Crystal & Symmetry & Method & Formation energy from the elements [eV atom⁻¹] \\
\hline
Ni$_5$Pd$_2$ intermetallic & No. 72 & r²SCAN & 0.1 \\
TaFePd$_6$ intermetallic & No. 123 & r²SCAN & -0.3 \\
NaRhBi & P4/nmm & r²SCAN & -0.3 \\
RbCdAuS$_2$ (rubidium cadmium gold sulfide) & No. 54 & r²SCAN & -0.9 \\
Sc$_5$Co intermetallic & No. 12 & r²SCAN & -0.1 \\
Hf$_2$Al$_5$Ge (hafnium aluminum germanide) & No. 123 & r²SCAN & -0.4 \\
CuThSe (copper thorium selenide) & No. 129 & r²SCAN & -0.9 \\
GdYO$_2$ (gadolinium yttrium oxide) & No. 194 & BEEF-vdW & -2.9 \\
KLaPdO$_3$ (potassium lanthanum palladium oxide) & No. 12 & r²SCAN & -2.2 \\
Ca$_2$AuP (calcium gold phosphide) & No. 11 & r2SCAN+rVV10 & -1.1 \\
Na3BN2 & P21/c & r²SCAN & -0.6 \\
NbIrTe4 & P2/m & r2SCAN+rVV10 & -0.3 \\
BaY2Si2O7F2 & P-1 & r²SCAN & -3.7 \\
Zn$_2$SeS & No. 115 & HSE06 & -0.9 \\
Cu & No. 225 & r²SCAN & 0.0 \\
Sc$_5$Sb$_3$S & No. 193 & r²SCAN & -1.3 \\